Formula  Theory  Remark  Log10 of the rate constant in cm³ molecule⁻¹ s⁻¹ (100 °C, high-pressure limit)  Log10 of the rate constant in cm³ molecule⁻¹ s⁻¹ (200 °C, high-pressure limit)  Log10 of the rate constant in cm³ molecule⁻¹ s⁻¹ (300 °C, high-pressure limit)  Log10 of the rate constant in cm³ molecule⁻¹ s⁻¹ (400 °C, high-pressure limit)
gas-phase protolysis Al(CH3CH(CH3)O)(CH3)2 + CH3OH → Al(CH3O)(CH3)2 + CH3CH(CH3)OH  transition-state theory with Eckart tunneling on PBE0-D3(BJ)//ωB97X-D3(BJ)  the same calculation in ωB97M-V missed its lab check on rates; overstated, as the saddle lies below the reactants  -9.6  -9.6  -9.7  -10.2